Q: What does DFT-LDA give for H2MnO2 (C2/m, No. 12) (uniaxial strain ∥ [100]: +2%)?
A: The net magnetic moment μ is 0.0 Bohr magnetons per atom.

Task: estimate the WC result for B2 YZn (Pm-3m, No. 221).
Answer: average DOS within approximately ±0.2 eV of the Fermi level 1.147 states/eV per atom, average Fermi velocity 2.983 10⁵ m/s, direction-averaged Drude plasma frequency 4.143 eV and direction-averaged ρλ 10.74 10⁻¹⁶ Ω m²

Q: What does GGA-PBEsol give for anatase (O2Ti) (-2% biaxial strain parallel to (100))?
A: The c lattice constant is 9.361 Å, the crystallographic density D_x is 3.996 g/cm3, the mean nearest-neighbor separation is 1.907 Å, the minimum distance from Ti to its nearest neighbors is 1.894 Å, the distance from Ti to its farthest first-shell neighbor is 2.002 Å and the perpendicular strain ε_⊥ along the (100) normal is 1.670 %.
In the lab, unstrained O2Ti (anatase, I41/amd) shows a = 3.78, c = 9.51 Å (single crystal) and a density of 3.9 g/cm³ (specific gravity).

Q: What does GGA-PBEsol give for BiInS3 (R3c, No. 161)?
A: The formation energy from the elements is -0.5 eV per atom.

Q: What does GGA-PBE give for N2OSiZr (P2_1, No. 4)?
A: The crystallographic density D_x is 3.373 g/cm3, the mean nearest-neighbor separation is 1.756 Å, the a-axis lattice constant is 5.937 Å, the unit-cell edge length b is 5.114 Å, the c lattice constant is 6.009 Å and the conventional-cell β is 118.2 deg.

Q: What does GLLB-SC give for HfO3Pb (Amm2, No. 38) (-1.2% biaxial strain parallel to (100))?
A: The electron effective mass is 0.37 mₑ.

Q: What does LAK give for ordered SnS0.5Se0.5 (R-3m, No. 166) (ordering with R-3m symmetry, 12% of pairs unlike) (remark: doubtful: it includes the strain energy of another functional's geometry)?
A: The formation energy from the elements is -0.3 eV per atom.

Task: estimate the GW (G0W0 from PBE) result for rock-salt ClCu.
Answer: calculated minimum direct energy gap 2.605 eV
Experimentally, ClCu (F-43m) has a band gap of 3.31 eV.

Task: estimate the r²SCAN result for FePt (Pm-3m, No. 221) (remark: not the ground state).
Answer: average DOS within approximately ±0.2 eV of the Fermi level 1.075 states/eV per atom, spin polarization near the Fermi level -74.12 % and highest spin magnetic moment among all atomic sites 3.279 Bohr magnetons
Experimentally, FePt (chemically ordered) has an ordered moment of 2.8 μB (for Fe, neutron diffraction).

Q: What does GGA-PBE give for chalcopyrite MgP2Si ((001) plane strained biaxially by +3%, remaining dimensions unchanged)?
A: The directionally averaged hole effective mass (harmonic mean) is 0.326 mₑ, the strain energy per atom is 18.72 meV/atom and the mean in-plane stress σ_∥ (positive = tensile) is 4.472 GPa.

Q: What does MACE-MPA-0 (machine-learned potential) give for AuCs2I6Sb (P4/mmm, No. 123)?
A: The polycrystalline shear modulus in the Voigt-Reuss-Hill approximation is 7.20 GPa, the VRH-averaged elastic modulus E is 18.71 GPa, the C11 is 44.60 GPa, the C12 is 11.68 GPa, the C13 is 10.20 GPa and the C33 is 12.89 GPa.

Task: estimate the DFT-LDA result for MgCd2HgTe4 (Cm) (remark: doubtful: it includes the strain energy of another functional's geometry).
Answer: formation energy from the elements -0.4 eV per atom

Q: What does r²SCAN give for GeNbO8SiY (I-4m2, No. 119)?
A: The formation energy from the elements is -2.8 eV per atom.

Q: What does CHGNet 0.3.0 (machine-learned potential) give for a two-dimensional structure of Te2Zr?
A: The minimum optical phonon frequency ω_min at the Γ point (imaginary modes negative) is 69.92 cm⁻¹.

Task: estimate the CHGNet 0.3.0 (machine-learned potential) result for HfWO4 (I-4m2) (remark: doubtful: it relaxed to a cell whose proportions differ from the given one's by over 8%).
Answer: compression modulus 137 GPa

Q: What does GGA-PBEsol give for GeHfSiTi (Pmm2, No. 25)?
A: The formation energy from the elements is -0.5 eV per atom.